Computed values

Q: What does PBEsol give for polar orthorhombic (Pca21) HfO2 with Gd on 3.12% of the cation sites and Nb on 3.12% of the cation sites (stress-free, one quasi-random Hf30GdNbO64 cell, lowest unconstrained path found for polarization reversal in 32 formula units) (remark: not checked against measurements)?
A: The switching barrier is 57.1 meV per formula unit.

Q: What does harmonic transition-state theory on rev-vdW-DF2 give for the reaction MoOCl4* → MoCl4* + O* on Mo(110) precovered with 23.2 B per nm² (1.12 nm² cell) (remark: this method missed its lab check on clean surfaces' barriers; an earlier saddle may be higher; may be too fast, as any rise to the separated fragments isn't counted)?
A: The log10 of the reaction probability per collision from the gas (300 °C) is 0.0.

Q: What does HSE06 ΔSCF on r2SCAN geometries give for the nitrogen–chlorine complex (NSe–ClSe) in 2H-Se2W (P63/mmc) (2H polytype, at the measured lattice, charge 0, atom: Cl with 3 W at 2.54 to 2.55 Å, 1 N at 2.76 Å and 6 Se at 3.27 to 3.28 Å, part of the defect) (remark: such values missed their lab check, which had only other elements)?
A: The core-level Cl 2p binding-energy shift (relative to Cl on Se's site at charge +1) is -1.11 eV.

Q: What does HSE06 give for substitutional fluorine on the nitrogen site (FN) in GaN (net spin 0 μB at charge +2 and 1 μB at charge +1) (remark: one charge is never the lowest (negative U); one vibration describes it poorly; from an extrapolated curve; such barriers missed their lab check, and real ones can be far lower)?
A: The classical capture barrier from the configuration-coordinate curves (electron capture at charge +2) is 0.09 eV, the Marcus capture barrier (electron capture at charge +2) is 0.12 eV and the Marcus capture barrier (hole capture at charge +1) is 0.87 eV.

Q: What does r2SCAN + spin-orbit coupling + Boltzmann transport with a constant relaxation time give for Mg5Tl2 (Ibam) (r2SCAN structure, axes c < a < b) (remark: the same calculation in r2SCAN missed its lab check on Hall coefficients for a constant mean free path)?
A: The ordinary weak-field Hall coefficient at 295 K (negative if electron-like) (field along a) is -2.71 ×10⁻¹⁰ m³/C, the ordinary weak-field Hall coefficient at 295 K (negative if electron-like) (field along b) is -3.89 ×10⁻¹⁰ m³/C, the ordinary weak-field Hall coefficient at 295 K (negative if electron-like) (field along c) is 0.806 ×10⁻¹⁰ m³/C and the ordinary weak-field Hall coefficient at 295 K (negative if electron-like) (averaged over directions) is -1.93 ×10⁻¹⁰ m³/C.

Task: estimate the transition-state theory on HSE06-D3(BJ)//r2SCAN+rVV10 result for (cyclopentadienyl)tris(dimethylamido)hafnium adsorbed on a full inhibitor layer of pyrrole (bound by pyrrole + OH* → C4H4N* + H2O; 3.3 per nm²), less one molecule per cell, on amorphous HfO2 with 6.7 OH/nm² (1.19 nm² cell, gas at 10 Pa) (remark: not checked against measurements; one patch of a glass that a learned potential made; with estimated vibrations).
Answer: log10 of the equilibrium fractional coverage by the intact molecule, ignoring reactions (250 °C) -0.8

Task: estimate the PBEsol + Boltzmann transport with a constant mean free path result for AlLuPd (P-62m) (r2SCAN structure) (remark: not checked against measurements).
Answer: transverse orbital magnetoresistance Δρ/ρ (averaged over three axes, with field times mean free path at 100 T nm) 2.4 %, transverse orbital magnetoresistance Δρ/ρ (averaged over three axes, with field times mean free path at 1000 T nm) 56 %, longitudinal orbital magnetoresistance Δρ/ρ (averaged over three axes, with field times mean free path at 100 T nm) 1.3 % and longitudinal orbital magnetoresistance Δρ/ρ (averaged over three axes, with field times mean free path at 1000 T nm) 25 %

Task: estimate the r2SCAN+rVV10 result for the etch step (*N)2(*NH)Si(SH) + H2O(g) → (*N)2(*NH)Si(OH) + H2S(g) (H2O replacing SH) on (0001) surface of β-Si3N4 terminated by NH2 (6.0 nm⁻²) and NH (6.0 nm⁻²) (1.50 nm² cell).
Answer: length of the new Si-O bond in the product 1.64 Å

Q: What does rev-vdW-DF2 give for TaI on Al-terminated Al3Ta(110)?
A: The net Bader charge on the adsorbate is -0.57 e, the work function change on adsorption (one adsorbate per 1.4 nm²) is 0.33 eV and the highest harmonic wavenumber of the adsorbate is 179 cm-1.

Q: What does r2SCAN+rVV10 give for an O atom (bonded to O, and to Ru of the surface; one of 2 alike) of intact adsorbed O2 on clean RuAl(110) surface (coverage 1.00 per nm²) (remark: at best metastable, as a reacted form is lower)?
A: The bond length O-O is 1.38 Å, the bond length O-Ru (to the surface) is 1.93 Å and the height above the adsorbate-free surface's top heavy atom is 1.9 Å.

Q: What does ωB97X-D3(BJ) give for the product complex of the gas-phase reaction Al(CH3CH(CH3)O)(CH3)2 + SiH(OSiH3)3 → AlH(CH3CH(CH3)O)(CH3) + Si(CH3)(OSiH3)3 (singlet; second reactant: a molecular model of a hydride; surface modeled: silica)?
A: The Al-C distance (bond that the reaction breaks) is 4.28 Å, the Al-C Mayer bond order (bond that the reaction breaks) is 0.00, the Si-H distance (bond that the reaction breaks) is 3.77 Å, the Si-H Mayer bond order (bond that the reaction breaks) is 0.00, the Al-H distance (bond that the reaction forms) is 1.59 Å and the Al-H Mayer bond order (bond that the reaction forms) is 0.95.

Task: estimate the r2SCAN on PBEsol geometries result for randomly placed interstitial O atoms in NiAl (Pm-3m) (11.8 per 100 lattice sites).
Answer: rough share of the projected density of states at the Fermi level (on Ni) 89 %, rough share of the projected density of states at the Fermi level (on Al) 7 % and rough share of the projected density of states at the Fermi level (on O) 4 %

Q: What does transition-state theory on HSE06-D3(BJ)//r2SCAN+rVV10 give for MoF6 adsorbed on amorphous WO3, OH coverage 4.1 nm⁻² (native WOx model) (1.46 nm² cell, gas at 10 Pa) (remark: not checked against measurements; one patch of a glass that a learned potential made)?
A: The log10 of the equilibrium fractional coverage by the intact molecule, ignoring reactions (250 °C) is -7.9.

Q: What does PBE0-D3(BJ)//ωB97X-D3(BJ) give for the gas-phase dissociative ionization e⁻ + SiH3(NMe2) → SiH2(NMe2)⁺ + H + 2 e⁻ (remark: not checked against measurements)?
A: The thermochemical threshold energy at 0 K is 9.94 eV.

Q: What does binary-encounter-Bethe (BEB) theory on Hartree-Fock orbitals with an ωB97M-V threshold give for gaseous FeH(CO) (name: carbonylhydridoiron) (remark: not checked against measurements; Hartree-Fock's electronic state may differ from DFT's)?
A: The total electron-impact ionization cross section at 70 eV is 6.18 Å², the total electron-impact ionization cross section at 100 eV is 6.22 Å², the total electron-impact ionization cross section at 200 eV is 5.34 Å², the total electron-impact ionization cross section at 500 eV is 3.43 Å² and the total electron-impact ionization cross section at 1000 eV is 2.17 Å².

Task: estimate the HISS result for H_i defect in amorphous Ga-Zn oxide, cation ratio Ga:Zn = 1:1 (mean over sites) (remark: a learned potential made the glass; leaves out levels buried in the valence band, so may be too shallow).
Answer: filled Kohn-Sham level of H relative to the conduction band minimum (charge -1) -3.23 eV